crystal  theory  remark  formation energy referenced to solid Al and gas-phase CH4 and H2 [eV]
Al(CH3CH(CH2)CH3)(CH2CHCH2) adsorbed on Al/Ni-terminated NiAl(110)  optB88-vdW//rev-vdW-DF2  the same calculation in rev-vdW-DF2 missed its lab check  4.08